First-principles data

We ran r2SCAN meta-GGA on YIn in Cmcm and found that its average Bader volume of Y is 19.1 Å^3 and its average Bader volume of In is 37.5 Å^3.

We ran r2SCAN meta-GGA on RuTa2(P2O7)3 in P2_1/c and found that its average Bader volume of Ru is 13.8 Å^3, its average Bader volume of Ta is 9.0 Å^3, its average Bader volume of P is 2.8 Å^3 and its average Bader volume of O is 16.1 Å^3.

When VCoPt3 in C2/c is calculated with r2SCAN meta-GGA, the average Bader volume of V is 9.1 Å^3, the average Bader volume of Co is 10.5 Å^3 and the average Bader volume of Pt is 17.0 Å^3.

When quadruple perovskite strontium copper titanate is calculated with r²SCAN+U, the average Bader volume of Sr is 13.7 Å^3, the average Bader volume of Cu is 9.6 Å^3, the average Bader volume of Ti is 6.8 Å^3 and the average Bader volume of O is 11.3 Å^3.

We ran r²SCAN+rVV10 on InIr2Te3 in P-3m1 and found that its average Bader volume of In is 20.9 Å^3, its average Bader volume of Ir is 21.2 Å^3 and its average Bader volume of Te is 26.5 Å^3.

We ran r2SCAN meta-GGA on Zr2MnIr4Si3 in P-4m2 and found that its average Bader volume of Zr is 14.1 Å^3, its average Bader volume of Mn is 10.5 Å^3, its average Bader volume of Ir is 22.9 Å^3 and its average Bader volume of Si is 9.4 Å^3.

We ran r2SCAN meta-GGA on BaPd8P2 in C2/m and found that its average Bader volume of Ba is 22.7 Å^3, its average Bader volume of Pd is 16.7 Å^3 and its average Bader volume of P is 13.7 Å^3.

When Ba2PuAmO6 in Immm is calculated with r²SCAN+U, the average Bader volume of Ba is 25.1 Å^3, the average Bader volume of Pu is 15.4 Å^3, the average Bader volume of Am is 15.3 Å^3 and the average Bader volume of O is 15.1 Å^3.

When C24H28LiN8PrS4 in I-4 is calculated with r²SCAN+rVV10, the average Bader volume of Li is 3.9 Å^3, the average Bader volume of Pr is 18.9 Å^3, the average Bader volume of C is 9.1 Å^3, the average Bader volume of N is 14.9 Å^3, the average Bader volume of H is 6.4 Å^3 and the average Bader volume of S is 30.2 Å^3.

We ran r2SCAN meta-GGA on Ce3Pd4Si4 in Immm and found that its average Bader volume of Ce is 20.6 Å^3, its average Bader volume of Pd is 21.1 Å^3 and its average Bader volume of Si is 17.9 Å^3.

We ran r²SCAN+rVV10 on C18H13ClN2O2 in P-1 and found that its average Bader volume of C is 10.0 Å^3, its average Bader volume of H is 5.3 Å^3, its average Bader volume of O is 18.8 Å^3, its average Bader volume of N is 12.2 Å^3 and its average Bader volume of Cl is 34.7 Å^3.

We ran r2SCAN meta-GGA on Zr4CuZn in P4/mmm and found that its average Bader volume of Zr is 18.8 Å^3, its average Bader volume of Cu is 20.1 Å^3 and its average Bader volume of Zn is 21.1 Å^3.

We ran r²SCAN+rVV10 on CsRbCu2Se2 in P2_1/m and found that its average Bader volume of Cs is 41.5 Å^3, its average Bader volume of Rb is 30.6 Å^3, its average Bader volume of Cu is 20.3 Å^3 and its average Bader volume of Se is 42.5 Å^3.

We ran r2SCAN meta-GGA on In6GaSn2 in C2/m and found that its average Bader volume of In is 26.0 Å^3, its average Bader volume of Ga is 21.8 Å^3 and its average Bader volume of Sn is 28.1 Å^3.

We ran r2SCAN meta-GGA on Zr2Co3Cu in P6_3/mmc and found that its average Bader volume of Zr is 14.2 Å^3, its average Bader volume of Co is 14.3 Å^3 and its average Bader volume of Cu is 14.4 Å^3.

When Au3InGaSb in P2_1/m is calculated with r2SCAN meta-GGA, the average Bader volume of Au is 22.7 Å^3, the average Bader volume of In is 18.8 Å^3, the average Bader volume of Ga is 14.2 Å^3 and the average Bader volume of Sb is 22.6 Å^3.

We ran r2SCAN meta-GGA on Au14SnAs in Amm2 and found that its average Bader volume of Au is 18.1 Å^3, its average Bader volume of Sn is 16.8 Å^3 and its average Bader volume of As is 17.3 Å^3.

When Mg2ZnGa5 in Pbam is calculated with r2SCAN meta-GGA, the average Bader volume of Mg is 6.1 Å^3, the average Bader volume of Zn is 18.6 Å^3 and the average Bader volume of Ga is 21.5 Å^3.

We ran r2SCAN meta-GGA on Ca2Au3In6 in P-62m and found that its average Bader volume of Ca is 16.0 Å^3, its average Bader volume of Au is 31.6 Å^3 and its average Bader volume of In is 24.7 Å^3.

When Pt2FeGe in Fmmm is calculated with r2SCAN meta-GGA, the average Bader volume of Pt is 17.8 Å^3, the average Bader volume of Fe is 10.4 Å^3 and the average Bader volume of Ge is 12.2 Å^3.

We ran r2SCAN meta-GGA on Ba3SrIn2 in Pmc2_1 and found that its average Bader volume of Ba is 35.6 Å^3, its average Bader volume of Sr is 27.5 Å^3 and its average Bader volume of In is 62.7 Å^3.

We ran r2SCAN meta-GGA on YMgZr2Ir4 in R-3m and found that its average Bader volume of Y is 12.6 Å^3, its average Bader volume of Mg is 5.2 Å^3, its average Bader volume of Zr is 12.6 Å^3 and its average Bader volume of Ir is 24.6 Å^3.

We ran r²SCAN+rVV10 on Tl4USe5 in I4/m and found that its average Bader volume of Tl is 29.3 Å^3, its average Bader volume of U is 19.8 Å^3 and its average Bader volume of Se is 31.4 Å^3.

When LaBi5O9 in Cm is calculated with r²SCAN+rVV10, the average Bader volume of La is 18.1 Å^3, the average Bader volume of Bi is 20.0 Å^3 and the average Bader volume of O is 14.2 Å^3.

We ran r²SCAN+rVV10 on C6H5N3O in P2_1/c and found that its average Bader volume of C is 8.8 Å^3, its average Bader volume of H is 4.7 Å^3, its average Bader volume of O is 17.2 Å^3 and its average Bader volume of N is 14.9 Å^3.

When Y2Rh3IrP4 in P-4m2 is calculated with r2SCAN meta-GGA, the average Bader volume of Y is 14.3 Å^3, the average Bader volume of Rh is 16.6 Å^3, the average Bader volume of Ir is 19.4 Å^3 and the average Bader volume of P is 15.2 Å^3.

We ran r2SCAN meta-GGA on Sc13Ni2 in P-1 and found that its average Bader volume of Sc is 20.7 Å^3 and its average Bader volume of Ni is 34.1 Å^3.

We ran r2SCAN meta-GGA on CaPb2TeO6 in P21/c and found that its average Bader volume of Ca is 11.3 Å^3, its average Bader volume of Pb is 21.4 Å^3, its average Bader volume of Te is 8.3 Å^3 and its average Bader volume of O is 13.8 Å^3.

When Sr4Ca5La in P4/mmm is calculated with r2SCAN meta-GGA, the average Bader volume of Sr is 35.7 Å^3, the average Bader volume of Ca is 52.9 Å^3 and the average Bader volume of La is 71.8 Å^3.

We ran r2SCAN meta-GGA on LiCa7Ge3H3 in Pnma and found that its average Bader volume of Li is 4.0 Å^3, its average Bader volume of Ca is 15.4 Å^3, its average Bader volume of Ge is 47.7 Å^3 and its average Bader volume of H is 13.0 Å^3.

When NaFe(SeO3)2 in Pnma is calculated with r²SCAN+U, the average Bader volume of Na is 9.4 Å^3, the average Bader volume of Fe is 7.6 Å^3, the average Bader volume of Se is 14.9 Å^3 and the average Bader volume of O is 14.5 Å^3.

When Ni2InTe3 in P-3m1 is calculated with r²SCAN+rVV10, the average Bader volume of Ni is 13.5 Å^3, the average Bader volume of In is 22.6 Å^3 and the average Bader volume of Te is 28.4 Å^3.